Simulation summary

1. barium lead sulfide Ba5PbS6 (C2/m): r2SCAN+rVV10 formation energy from the elements -2.15 eV per atom
2. Br2Cs5P2 (Cmce): r2SCAN+rVV10 magnetization 0.032 T